Computed values

| Compound | Space group | Case | Theory | Result |
|---|---|---|---|---|
| HgMg₂SeTe₂ | Cm | in the Cd₂HgSeTe₂ lattice | hybrid DFT (HSE06) | lowest optical phonon at the zone centre (negative if imaginary) 38.24 cm⁻¹ |
| Nb2PtAu | P4/mmm | on the lattice of Nb2PtNi | DFT (PBEsol) | Drude plasma energy (mean over directions) 6.646 eV; Drude plasma energy (in the basal plane) 7.036 eV; Drude plasma energy (along c) 5.790 eV; resistivity times mean free path, ρλ (mean over directions) 7.758 10⁻¹⁶ Ω m²; resistivity times mean free path, ρλ (in the basal plane) 6.914 10⁻¹⁶ Ω m²; resistivity times mean free path, ρλ (along c) 10.27 10⁻¹⁶ Ω m² |